| Formula | Symmetry | System | Functional | Remark | Result |
|---|---|---|---|---|---|
| ZrWC (11-20) | #156 | t_film = 4.7 Å | GGA-PBE | doubtful: it includes the strain energy of another functional's geometry | surface energy 2.5 J/m^2 |
| hexagonal diamond Si (0001) | - | slab thickness 9.5 Å, H-passivated | HSE06@PBE | - | electron affinity 3.5 eV |